Calculated properties

r2SCAN+rVV10 predicts that AlBa3S4Cl in Pnma has a valence-band separation Ev1 − Ev2 of 0.00 eV.
DFT-r2SCAN gives RuNiSb6 in C2/m a Vzz at the Ni nucleus of -2.11 ×10²¹ V/m², a nickel electric field gradient (EFG) asymmetry parameter of 0.46, a Ni quadrupolar coupling magnitude of 8.25 MHz, a highest pure quadrupole resonance frequency of nickel of 4.27 MHz, a Vzz at the Ru nucleus of -2.41 ×10²¹ V/m² and a ruthenium electric field gradient (EFG) asymmetry parameter of 0.06.